Calculated properties

At the r2SCANh level, Bi substituting for Te (site 2 of 3) in Cd5ZnSe3Te3 (P3m1) (1 in 9) (remark: doubtful: a missing or small moment may come from starting with too little spin, or none) shows a calculated widest gap near the Fermi level of 0.725 eV, a calculated gap between filled and empty levels of 0.000 eV, a net spin moment of the cell of 0.000 μB and a largest spin moment on one atom of 0.000 μB.
At the BEEF-vdW level, a neutral In vacancy (site 1 of 2) in In2AlP3 (P21) (24-atom cell) (remark: doubtful: the moment doesn't fit the electron count, so bands are partly filled on this k-mesh) shows a calculated widest gap near the Fermi level of 1.251 eV and a calculated gap between filled and empty levels of 0.000 eV.